Simulation summary

Calculations on NbV2SnO8 (No. 71) with PET-OMat-S (machine-learned potential) yield a Debye temperature derived from elastic moduli of 602.5 K.
With DFT-PBEsol, we obtain for Cl incorporated on the N sublattice (site 2 of 2) in Hf5CN4 (No. 71) (dopant: Cl, 25%) a DOS within ~0.4 eV of EF of 0.412 states/eV per atom.
Calculations on a sheet of MnPtSe2S2 with MACE-MPA-0 (machine-learned potential) yield a ΔE_mix vs. isostructural 2D MnPtS4 and 2D MnPtSe4 of -7.347 meV/atom.
Calculations on the (101) surface of RuNiSi4 (P4/mmm) (6.4 Å film) with DFT-PBEsol yield a DOS within ~0.2 eV of EF of 0.422 states/eV per atom.
With DFT-PBEsol, we obtain for Ge incorporated on the Si sublattice in orthorhombic platinum silicide (dopant: Ge, 6.25%) a DOS within ~0.4 eV of EF of 0.249 states/eV per atom.
With DFT-PBEsol, we obtain for ordered ZnS0.5Se0.5 (11-20) (No. 160) (7.8 Å thick film) a computed band gap Eg of 2.17 eV.
With DFT (r2SCAN), we obtain for substitutional Au in face-centered cubic palladium (on 1 of 27 sublattice sites) (remark: doubtful) a DOS within ~0.4 eV of EF of 1.521 states/eV per atom.
With PET-OMat-S (machine-learned potential), we obtain for Na3LiAgCl3Br2 (100) (No. 44) (4.0 Å thick film) a γ_surf of 0.15 J m⁻².